Compound, Symmetry, Method, Result
Hf₄Cu₂O, "Fd3̄m, No. 227", r2SCAN, average volume of hafnium atoms by Bader partitioning 16.1 Å³; average volume of copper atoms by Bader partitioning 18.3 Å³; average volume of oxygen atoms by Bader partitioning 10.1 Å³
PdInGa₃, "P2₁/m, No. 11", r2SCAN, average volume of palladium atoms by Bader partitioning 19.2 Å³; average volume of indium atoms by Bader partitioning 21.9 Å³; average volume of gallium atoms by Bader partitioning 16.8 Å³
La₂RhS, "Cmcm, No. 63", r2SCAN+rVV10, average volume of lanthanum atoms by Bader partitioning 22.3 Å³; average volume of rhodium atoms by Bader partitioning 26.8 Å³; average volume of sulfur atoms by Bader partitioning 27.3 Å³
BaCo2(PO4)2, P21/c, r2SCAN+U, average volume of barium atoms by Bader partitioning 25.2 Å³; average volume of cobalt atoms by Bader partitioning 11.1 Å³; average volume of phosphorus atoms by Bader partitioning 2.8 Å³; average volume of oxygen atoms by Bader partitioning 16.2 Å³
lithium arsenide, "P6₃/mmc, No. 194", r2SCAN, average volume of lithium atoms by Bader partitioning 3.9 Å³; average volume of arsenic atoms by Bader partitioning 52.2 Å³
La₁₂MgNi₅, "Immm, No. 71", r2SCAN, average volume of lanthanum atoms by Bader partitioning 30.7 Å³; average volume of magnesium atoms by Bader partitioning 37.4 Å³; average volume of nickel atoms by Bader partitioning 24.2 Å³
Rb₂Np₃ZrO₁₂, "R3̄m, No. 166", r2SCAN+U, average volume of rubidium atoms by Bader partitioning 32.1 Å³; average volume of neptunium atoms by Bader partitioning 14.0 Å³; average volume of zirconium atoms by Bader partitioning 10.1 Å³; average volume of oxygen atoms by Bader partitioning 17.0 Å³
Rb₂NaGaAs₂, "Ibam, No. 72", r2SCAN+rVV10, average volume of rubidium atoms by Bader partitioning 30.7 Å³; average volume of sodium atoms by Bader partitioning 9.9 Å³; average volume of gallium atoms by Bader partitioning 16.8 Å³; average volume of arsenic atoms by Bader partitioning 41.9 Å³
Ca₂VPt₃Si₄, "P4̄m2, No. 115", r2SCAN, average volume of calcium atoms by Bader partitioning 12.9 Å³; average volume of vanadium atoms by Bader partitioning 12.5 Å³; average volume of platinum atoms by Bader partitioning 26.2 Å³; average volume of silicon atoms by Bader partitioning 14.6 Å³
Mg3MnPd12, P4/mmm, r2SCAN, average volume of magnesium atoms by Bader partitioning 5.3 Å³; average volume of manganese atoms by Bader partitioning 10.8 Å³; average volume of palladium atoms by Bader partitioning 17.9 Å³
La₂MnPd₉, "P4/mmm, No. 123", r2SCAN, average volume of lanthanum atoms by Bader partitioning 17.9 Å³; average volume of manganese atoms by Bader partitioning 11.4 Å³; average volume of palladium atoms by Bader partitioning 17.9 Å³
BiCrSe₃, "P2₁/m, No. 11", r2SCAN+rVV10, average volume of bismuth atoms by Bader partitioning 23.9 Å³; average volume of chromium atoms by Bader partitioning 11.3 Å³; average volume of selenium atoms by Bader partitioning 29.9 Å³
LiHgRhF6, P-31c, r2SCAN, average volume of lithium atoms by Bader partitioning 2.9 Å³; average volume of mercury atoms by Bader partitioning 18.3 Å³; average volume of rhodium atoms by Bader partitioning 11.9 Å³; average volume of fluorine atoms by Bader partitioning 13.7 Å³
ZnBeSe₂, "P3m1, No. 156", r2SCAN, average volume of zinc atoms by Bader partitioning 13.9 Å³; average volume of beryllium atoms by Bader partitioning 2.6 Å³; average volume of selenium atoms by Bader partitioning 31.7 Å³
Y3Au4Zn7, C2/m, r2SCAN, average volume of yttrium atoms by Bader partitioning 15.6 Å³; average volume of gold atoms by Bader partitioning 25.9 Å³; average volume of zinc atoms by Bader partitioning 15.4 Å³
MgAg₄Ga, "P4/mmm, No. 123", r2SCAN, average volume of magnesium atoms by Bader partitioning 6.2 Å³; average volume of silver atoms by Bader partitioning 20.6 Å³; average volume of gallium atoms by Bader partitioning 15.7 Å³
C₈H₄N₄S₂, "P2₁/c, No. 14", r2SCAN+rVV10, average volume of carbon atoms by Bader partitioning 8.8 Å³; average volume of hydrogen atoms by Bader partitioning 6.4 Å³; average volume of nitrogen atoms by Bader partitioning 15.8 Å³; average volume of sulfur atoms by Bader partitioning 24.3 Å³
YZrCo4, F-43m, r2SCAN, average volume of yttrium atoms by Bader partitioning 13.7 Å³; average volume of zirconium atoms by Bader partitioning 14.6 Å³; average volume of cobalt atoms by Bader partitioning 14.8 Å³
Ni8Al2Sn, C2/m, r2SCAN, average volume of nickel atoms by Bader partitioning 12.8 Å³; average volume of aluminum atoms by Bader partitioning 5.4 Å³; average volume of tin atoms by Bader partitioning 14.9 Å³
Tl6PuO12, R-3, r2SCAN, average volume of thallium atoms by Bader partitioning 16.6 Å³; average volume of plutonium atoms by Bader partitioning 13.2 Å³; average volume of oxygen atoms by Bader partitioning 13.3 Å³
Y5CTe5, C2/m, r2SCAN+rVV10, average volume of yttrium atoms by Bader partitioning 16.2 Å³; average volume of carbon atoms by Bader partitioning 25.5 Å³; average volume of tellurium atoms by Bader partitioning 41.8 Å³
CaLaNiPd, "Amm2, No. 38", r2SCAN, average volume of calcium atoms by Bader partitioning 14.6 Å³; average volume of lanthanum atoms by Bader partitioning 24.8 Å³; average volume of nickel atoms by Bader partitioning 24.0 Å³; average volume of palladium atoms by Bader partitioning 29.7 Å³
La₂Ir₃PdAs₄, "P4̄m2, No. 115", r2SCAN, average volume of lanthanum atoms by Bader partitioning 20.6 Å³; average volume of iridium atoms by Bader partitioning 20.9 Å³; average volume of palladium atoms by Bader partitioning 18.0 Å³; average volume of arsenic atoms by Bader partitioning 17.1 Å³
Pr₃AlN, "Pm3̄m, No. 221", r2SCAN+rVV10, average volume of praseodymium atoms by Bader partitioning 23.8 Å³; average volume of aluminum atoms by Bader partitioning 40.7 Å³; average volume of nitrogen atoms by Bader partitioning 14.9 Å³
BiSnF₅, "C2/c, No. 15", r2SCAN, average volume of bismuth atoms by Bader partitioning 18.1 Å³; average volume of tin atoms by Bader partitioning 25.6 Å³; average volume of fluorine atoms by Bader partitioning 17.9 Å³
CaScF₅, "Immm, No. 71", r2SCAN, average volume of calcium atoms by Bader partitioning 12.8 Å³; average volume of scandium atoms by Bader partitioning 8.0 Å³; average volume of fluorine atoms by Bader partitioning 17.7 Å³
Y₂Pt₉In, "P4/mmm, No. 123", r2SCAN, average volume of yttrium atoms by Bader partitioning 12.1 Å³; average volume of platinum atoms by Bader partitioning 18.4 Å³; average volume of indium atoms by Bader partitioning 12.9 Å³
Cs₂GaBSe₄, "C2, No. 5", r2SCAN+rVV10, average volume of cesium atoms by Bader partitioning 39.0 Å³; average volume of gallium atoms by Bader partitioning 14.4 Å³; average volume of boron atoms by Bader partitioning 7.1 Å³; average volume of selenium atoms by Bader partitioning 37.5 Å³
LiCe₂In₃, "P6₃/mmc, No. 194", r2SCAN, average volume of lithium atoms by Bader partitioning 3.8 Å³; average volume of cerium atoms by Bader partitioning 25.5 Å³; average volume of indium atoms by Bader partitioning 32.4 Å³
Hf₃Rh₂CuZn₃, "P6̄2m, No. 189", r2SCAN, average volume of hafnium atoms by Bader partitioning 13.9 Å³; average volume of rhodium atoms by Bader partitioning 21.4 Å³; average volume of copper atoms by Bader partitioning 15.4 Å³; average volume of zinc atoms by Bader partitioning 15.2 Å³
C16H10Br2F4N2, P-1, r2SCAN+rVV10, average volume of carbon atoms by Bader partitioning 9.7 Å³; average volume of hydrogen atoms by Bader partitioning 6.4 Å³; average volume of nitrogen atoms by Bader partitioning 10.7 Å³; average volume of bromine atoms by Bader partitioning 37.6 Å³; average volume of fluorine atoms by Bader partitioning 15.7 Å³
Nb₃Mn₈Ga, "P3m1, No. 156", r2SCAN, average volume of niobium atoms by Bader partitioning 16.0 Å³; average volume of manganese atoms by Bader partitioning 13.4 Å³; average volume of gallium atoms by Bader partitioning 16.1 Å³